Calculated properties

[AM05] Sc2N in P-3m1, on the lattice of Sc2O: density of electronic states g(E) within roughly 0.2 eV on either side of the Fermi level = 0.929 states/eV per atom, mean Fermi speed = 2.468 10⁵ m/s
[HSE] BiZrSc in No. 139: density of electronic states g(E) within roughly 0.2 eV on either side of the Fermi level = 0.798 states/eV per atom, isotropic shear modulus μ (Hill approximation) = 37.13 GPa, Young's modulus (Voigt–Reuss–Hill average) = 96.86 GPa, elastic stiffness coefficient c11 = 112.0 GPa, elastic stiffness coefficient c12 = 70.11 GPa, elastic stiffness coefficient c13 = 54.11 GPa
[HSE] AgAlBaGe₂ in No. 119: density of electronic states g(E) within roughly 0.2 eV on either side of the Fermi level = 0.191 states/eV per atom
[HSE] Ga₂Cu₂ScY in No. 164, at p = 3 GPa: density of electronic states g(E) within roughly 0.2 eV on either side of the Fermi level = 0.318 states/eV per atom
[MS-B86bl] In₂ZnLa₃ in No. 123: density of electronic states g(E) within roughly 0.2 eV on either side of the Fermi level = 0.847 states/eV per atom
[r2SCAN+rVV10] NiPdGe₂ in No. 26: density of electronic states g(E) within roughly 0.2 eV on either side of the Fermi level = 0.291 states/eV per atom
[GGA-PBEsol] BiAu₃Se₄ in No. 12, in the Ag₃BiSe₄ lattice: density of electronic states g(E) within roughly 0.2 eV on either side of the Fermi level = 0.291 states/eV per atom
[r²SCAN] LuAs₂P in No. 6, in the LaAs₂P lattice: density of electronic states g(E) within roughly 0.2 eV on either side of the Fermi level = 0.048 states/eV per atom
[r²SCAN] TiAl3-type Pt₃V, +1.5% axial strain along [110] at fixed cross-section: density of electronic states g(E) within roughly 0.2 eV on either side of the Fermi level = 0.777 states/eV per atom, mean Fermi speed = 3.888 10⁵ m/s, spin polarization near the Fermi level = 44.96 %, highest spin moment of any atom = 1.383 μ_B, total energy per atom referenced to zero strain = 4.570 meV atom⁻¹, uniaxial normal stress (compression negative) = 6.358 GPa; vs lab value: unstrained Pt3V (phase not stated): ordered moment = 1 μB (for V, 1.7 K, atomically ordered)
[HSE] Sc6Sn2C in P-3m1, on the lattice of Sc6Sn2O: density of electronic states g(E) within roughly 0.2 eV on either side of the Fermi level = 0.921 states/eV per atom
[vdW-DF-cx] Al₄MgSr in No. 191: density of electronic states g(E) within roughly 0.2 eV on either side of the Fermi level = 0.493 states/eV per atom
[LDA] Mo₃V₂Ta in No. 65: density of electronic states g(E) within roughly 0.2 eV on either side of the Fermi level = 0.656 states/eV per atom